Computed values

At the r2SCAN meta-GGA level, polar orthorhombic (Pca21) HfO2 with Zr on 50% of the cation sites, with the dopants filling adjacent cation planes in turn, normal to the polar phase's a axis (stress-free, Hf16Zr16O64 cell, uniform polarization reversal with oxygen crossing the cation planes, through Pbcm) (remark: the same calculation in r2SCAN+rVV10 missed its lab check; real films switch at far lower fields) shows a forward intrinsic coercive field (maximum-slope estimate from the switching path) of 16.4 MV/cm and an intrinsic coercive field for backward switching, from the steepest slope of the energy path of 16.4 MV/cm.

At the scalar-relativistic r2SCAN level, an isolated neutral Co–Re atom pair (interaction energy as a fraction of the bare internuclear repulsion, lowest state identified) (remark: not checked against measurements; r2SCAN's free Co atom has a configuration that isn't the lowest in CCSD(T); lacks spin-orbit coupling, which matters here) shows a screening function φ(1 Å) of 0.00452, a screening function φ(1.1 Å) of 0.00292, a screening function φ(1.2 Å) of 0.00184, a screening function φ(1.3 Å) of 0.00113, a screening function φ(1.4 Å) of 0.000667 and a screening function φ(1.5 Å) of 0.000372.

According to r2SCAN meta-GGA, Li/Nb co-substituted wurtzite GaN with cation-site fractions of 8.33% Li and 8.33% Nb (0 GPa, Ga40Li4Nb4N48 quasirandom supercell, single configuration, one polar domain) (remark: the same calculation in r2SCAN+rVV10 missed its lab check) has a d33 piezoelectric coefficient of 3.6 pm/V, a d31 piezoelectric coefficient of -1.7 pm/V, a d15 piezoelectric coefficient of -2.4 pm/V and a d33,f with in-plane substrate clamping, along c of 2.56 pm/V.

According to DD-PBE0 on HSE06 geometries, Mg on Si's site next to a vacancy of O in alpha-quartz SiO2 (P3221) (charge +1, spin 1/2, about C1 symmetry, nucleus: O with 1 Si at 1.67 Å and 1 Mg at 1.96 Å, with the most spin) (remark: HSE06, which gave the structure, may spread the hole too far) has an isotropic part of the ¹⁷O hyperfine tensor of -57.8 MHz, a ¹⁷O anisotropic hfi parameter (A∥ − a)/2 of -136 MHz, a ¹⁷O quadrupole coupling constant of -15.5 MHz and an atomic spin population (Voronoi partitioning) of 0.920 electrons.

According to r2SCAN meta-GGA, helium hopping between interstitial positions in hafnium oxide (HfO2) (Pca2_1) (path: the lowest for long-range travel along one line, charge 0) (remark: a rival form or path lies close; not checked against measurements) has a lowest principal value of the elastic dipole difference, saddle point minus orientation-averaged ground state (positive = expansive) of -2.1 eV, a middle eigenvalue of ΔP = P_saddle − ⟨P_ground state⟩, with ⟨ ⟩ the average over orientations (positive for lattice expansion) of 5.5 eV and a highest principal value of the activation elastic dipole tensor (saddle point minus orientation-averaged ground state, positive for expansion) of 15.4 eV.

According to PBEsol on HSE06 geometries, Mn on Ga's site in wurtzite GaN (P63mc) (charge +2, spin 1, about C3v symmetry, nucleus: Ga with 4 N at 1.94 to 1.96 Å, 5.53 Å from the atom with the most spin, mean of 6 alike) has an e²qQ/h for ⁶⁹Ga of 4.82 MHz and an atomic spin population (Voronoi partitioning) of 0.001 electrons.

At the ωB97X-D3(BJ) level, gaseous AsO2Cl⁺ (doublet, cation of: chlorodioxoarsenic) shows a ZPE of 0.188 eV.

At the r2SCAN meta-GGA level, cleavage through a sheet of interstitial O in the (0001) plane of ruthenium (Ru) (P6_3/mmc) (3.95 O atoms/nm² (1 per 4 primitive surface cells), charge-neutral supercell, cleaved between atomic layers 2.13 Å apart) shows a normal traction T_n at rigid opening δ = 0.25 Å of 31.2 GPa, a normal traction T_n at rigid opening δ = 0.41 Å of 34.7 GPa, a normal traction T_n at rigid opening δ = 0.45 Å of 34.6 GPa, a normal traction T_n at rigid opening δ = 0.65 Å of 31.0 GPa, a normal traction T_n at rigid opening δ = 0.9 Å of 24.0 GPa and a normal traction T_n at rigid opening δ = 1.4 Å of 12.3 GPa.

At the PBE0-D3(BJ)//ωB97X-D3(BJ) level, the gas-phase dissociative electron attachment e⁻ + SiH2(PMe3) → SiH2⁻ + PMe3 (remark: not checked against measurements) shows a minimum energy thermochemically required for the reaction at 0 K of 0.66 eV.

At the HSE06 on r2SCAN geometries level, an H atom (neighbours Zn at 1.60 Å (which has 3 O), In at 1.96 Å (4 O); nearest O at 2.56 and 2.58 Å) at interstitial H (charge -1; as H on metal; nearest metals Zn at 1.6 Å, In at 2.0 Å, Zn at 2.5 Å, Zn at 2.5 Å and Ga at 3.0 Å) in amorphous InGaZnO4 (remark: such values missed their lab check, which had only other elements; a learned potential made the glass; usually not the lowest form at this charge) shows a ²H quadrupolar coupling constant (C_Q) of 0.055 MHz and a η_Q of 0.64.

At the binary-encounter-Bethe (BEB) theory on Hartree-Fock orbitals with an ωB97M-V threshold level, gaseous Mo(C4H6) (name: (butadiene)molybdenum) (remark: not checked against measurements; Hartree-Fock's electronic state may differ from DFT's; a ground state's spin is unsure) shows a total electron-impact ionization cross section Q_ion(8 eV) of 0.380 Å², a total electron-impact ionization cross section Q_ion(10 eV) of 1.50 Å², a total electron-impact ionization cross section Q_ion(12 eV) of 2.95 Å², a total electron-impact ionization cross section Q_ion(15 eV) of 5.21 Å², a total electron-impact ionization cross section Q_ion(20 eV) of 8.80 Å² and a total electron-impact ionization cross section Q_ion(30 eV) of 13.4 Å².

At the HSE06 hybrid DFT level, Si(Ga) in gallium phosphide (GaP) (lowest-energy configuration for each charge state) (remark: not checked against measurements) shows an isotropic elastic dipole in charge state +1 with the Fermi level at the VBM (positive for lattice expansion) of -1.8 eV.

According to HISS, H(i) in aluminum nitride (AlN) (total spin moment of 0 μB in the +1 charge state and 1 μB in the 0 charge state, with a metastable structure in the 0 charge state) (remark: one charge is never the lowest (negative U); such barriers missed their lab check, and real ones can be far lower) has a classical activation energy for hole capture at charge 0, from the CC diagram of 2.47 eV.

According to r2SCAN+rVV10, intact Al–O bond near the amorphous Al2O3/amorphous InGaZn4O7 interface (2.9 Å into the amorphous Al2O3 from interface 1, total charge 0, reaction: Al-O + H2O → Al-OH + H-O) (remark: one path at one site in one model; the bonds that change differ from those named; not checked against measurements) has a relative energy of the initial state (zero: separated neutral site and H2O gas molecule) of 0.01 eV and a final-state energy on the reaction path, measured from the unreacted neutral site and isolated H2O of 0.46 eV.

According to DD-RSH-CAM, Sn(Ta) in B-tantalum pentoxide (remark: this method missed its lab check on levels) has a spectral width of the emission at T = 300 K (e⁻ capture, initial q = 0) of 0.81 eV.

According to ωB97M-V/SMD//B3LYP-D4, the aqueous oxidation of the Ge-Ge bond of GeH(GeH3)(SiH3)-GeH3 (a cluster model of SiGe) by peracetic acid (one-step oxidation pathway at c_etchant = 1 M, model with 3 additional explicit H₂O) (remark: this method missed its lab check) has a Gibbs free energy of the reactant complex relative to the separated reactants at 25 °C of 21.0 kJ/mol and a ΔG(separated reactants → product complex) at 25 °C of -321.5 kJ/mol.

At the HSE06 hybrid DFT level, Cu(i) in zinc-blende SiGe (chemically ordered alloy, defect charge 0, total spin 1/2, approximate point group T_d) (remark: probably depends on the cell's size) shows a combined contribution of all copper atoms to the net spin magnetisation of 0.13 electrons, a combined contribution of all germanium atoms to the net spin magnetisation of 0.31 electrons and a combined contribution of all silicon atoms to the net spin magnetisation of 0.56 electrons.

At the PBE0-D3(BJ) level, the gas-phase reaction PH2F → PH + HF (remark: not checked against measurements; the products need a change of spin) shows a one-step enthalpic barrier at 298 K of 304.3 kJ/mol and a S_TS − S_reactants at 298 K and 1 bar, single step of 12 J/(mol K).

At the harmonic transition-state theory on rev-vdW-DF2 level, the elementary step SiI2CH3* + * → SiICH3* + I* on TaSi2(10-12) with Si termination (remark: this method missed its lab check on barriers; the surface itself rearranges) shows a base-10 logarithm of the per-site reverse rate constant in s⁻¹ at 300 °C and unit coverages of 8.4.

According to PBEsol ΔSCF on r2SCAN+rVV10 geometries, a C atom (bonded to 3 H and C) of intact adsorbed BuNH2 on O-covered Mo(110) (0.50 ML, threefold sites, 2×1) (adsorbed at a surface density of 0.89 × 10¹⁴ per cm²) (remark: its lab check passed, but had no case like this; the hole is probably overscreened in this small cell) has a C 1s core-electron binding energy (CEBE) from E_F on a scale anchored to one measured line of 284.68 eV.

According to r2SCAN meta-GGA, diffusion of oxygen along the Σ3 (111)[1-10] symmetrical tilt grain boundary in face-centered cubic copper (remark: this method missed its lab check) has an energy difference between substitutional O and the most stable state of O there of 0.36 eV and an energy of interstitial O above the most favourable O configuration there of 0.00 eV.

At the rev-vdW-DF2 level, CH3CH2C/ε-TaN(10-11) (N-terminated surface) shows a shortest C–Ta bond length between adsorbate and surface of 2.20 Å, a longest C–C bond in the adsorbed species of 1.53 Å and a longest C-H bond length in the adsorbate of 1.12 Å.

At the HSE06 hybrid DFT level, W_Ga with an additional F near the a-SiO2/a-InGaZnO4 interface, model 2 (2.5 Å deep in a-InGaZnO4, measured from interface 1) (remark: one site in one model; includes a wider rearrangement of the stack; not checked against measurements) shows a fluorine binding energy with respect to interstitial F 7.0 Å into amorphous InGaZnO4 (positive = bound), Fermi level at the valence-band maximum of amorphous InGaZnO4 of -2.07 eV, an energy to release F to an interstitial site 7.0 Å into amorphous InGaZnO4, Fermi level at mid-gap of amorphous InGaZnO4 of 1.01 eV and a binding energy relative to interstitial F 7.0 Å into amorphous InGaZnO4, bound positive, Fermi level at the amorphous InGaZnO4 conduction band edge of 1.04 eV.

According to r2SCAN-D4//ωB97X-D3(BJ), the gas-phase reaction C6H5NH2 + Si(OCH3)(OSiH3)3 → Si(OH)(OSiH3)3 + C6H5NHCH3 (second reactant: a molecular model of a methoxy group; surface modeled: silica) (remark: not checked against measurements) has a H(products) − H(reactants) at 298 K of -24.5 kJ/mol.

At the rev-vdW-DF2 level, TMA/Ta(110) (clean surface) (associative (non-dissociative) adsorption at 0.81 nm⁻²) (remark: the same calculation in r2SCAN+rVV10 missed its lab check; at best metastable, as a reacted form is lower in r2SCAN+rVV10) shows a ΔE_ads relative to ½ Al2(CH3)6(g) of -1.29 eV.

At the transition-state theory on RPBE with PBEsol's prefactor level, Ru/Pt(111) (single adatom, B step, triangular microfacet) (remark: the same calculation in r2SCAN+rVV10 missed its lab check on barriers) shows a k_hop,down per path (T = 25 °C) of 1100 s⁻¹, a k_hop,down per path (T = 100 °C) of 85000 s⁻¹, a k_hop,down per path (T = 250 °C) of 1.3e+07 s⁻¹ and a k_hop,down per path (T = 400 °C) of 2e+08 s⁻¹.

At the r2SCAN-D4//ωB97X-D3(BJ) level, the gas-phase ion-pair dissociation e⁻ + PdH2 → PdH⁺ + H⁻ + e⁻ (remark: not checked against measurements; a species has a lower, rearranged form) shows a minimum energy thermochemically required for the reaction at 0 K of 9.53 eV.

According to transition-state theory with Eckart tunneling on ωB97M-V//ωB97X-D3(BJ), the gas-phase protolysis MoH2Cp2 + HCl → MoHCp2Cl + H2 (remark: this method missed its lab check on rates) has a log10 k at 100 °C (high-pressure limit, k in cm³ molecule⁻¹ s⁻¹) of -27.7, a log10 k at 200 °C (high-pressure limit, k in cm³ molecule⁻¹ s⁻¹) of -24.5, a log10 k at 300 °C (high-pressure limit, k in cm³ molecule⁻¹ s⁻¹) of -22.4 and a log10 k at 400 °C (high-pressure limit, k in cm³ molecule⁻¹ s⁻¹) of -20.9.

According to HSE06 hybrid DFT, tetragonal (P42/nmc) Hf0.25Zr0.75O2 with Ge on 3.12% of the cation sites (stress-free, one quasi-random Zr24Hf7GeO64 cell) (remark: not checked against measurements) has a calculated band gap E_g (counting any defect levels) of 5.8 eV.

According to ωB97M-V//ωB97X-D3(BJ), gaseous Ta(NtBu)F3 (name: (tert-butylimido)trifluorotantalum) has a N 2p AO contribution to the ionized MO (vertical ionization) of 53 %, a Ta 5d AO contribution to the ionized MO (vertical ionization) of 18 %, a C 2p AO contribution to the ionized MO (vertical ionization) of 16 %, a F 2p AO contribution to the ionized MO (vertical ionization) of 6 % and an RMS radius of the vertically ionized orbital of 1.7 Å.

At the ωB97X-D3(BJ) level, gaseous AsH2(NHMe) (name: (methylamino)arsine) shows a Hirshfeld charge on As of 0.16 e, a minimum q_Hirshfeld among terminal H ligands of the central As atom of -0.04 e, a most positive Hirshfeld partial charge on a single terminal H at the As centre of -0.02 e and a Hirshfeld charge on the methylamido ligand of -0.10 e.

According to PBEsol on r2SCAN+rVV10 geometries, a (001) superlattice of rutile TiO2 and ZrO2 (1 and 1 cation planes in turn, stress-free, space group Cmc21, the ideal rutile cell's axes a ≤ b) (remark: not checked against measurements) has an average Born effective charge of Zr along the a axis of 6.06 e, a mean Born charge of zirconium in the b direction of 6.06 e, a site-averaged BEC of Zr along c of 6.44 e, an average Born effective charge of Ti along the a axis of 5.44 e, a mean Born charge of titanium in the b direction of 5.44 e and a site-averaged BEC of Ti along c of 5.85 e.